Within r2SCAN+rVV10//rev-vdW-DF2, the CH₃CH₂C(O)CHCCCH/Ir(100) adsorption system (remark: the same calculation in rev-vdW-DF2 missed its lab check) is found to have a formation energy (against CH4(g), H2O(g) and H2(g)) of 6.54 eV.